Simulation summary

* YAgS₂ (space group P4̄2₁m): BEEF-vdW formation energy -1.42 eV/atom
* Ti4MoC4 (space group I4/m): DFT-HSE06 (remark: doubtful: it includes the strain energy of another functional's geometry) formation energy -0.84 eV/atom
* HfPtS₄ (space group C2/m): DFT (LDA) formation energy -1.17 eV/atom
* CaZnP (space group C2/m): DFT-PBEsol formation energy -0.78 eV/atom
* AgGe₂As₃ (space group Cc): DFT-PBEsol formation energy 0.06 eV/atom
* MoNiAs (space group P6̄2m): DFT-r2SCAN formation energy -0.21 eV/atom
* IrAg₂Zn₈ (space group Immm): DFT-HSE06 (remark: doubtful: it includes the strain energy of another functional's geometry) formation energy -0.11 eV/atom
* Sb₄S₃Te₃ (space group P2/m): vdW-DF-cx (remark: doubtful: it includes the strain energy of another functional's geometry) formation energy -0.20 eV/atom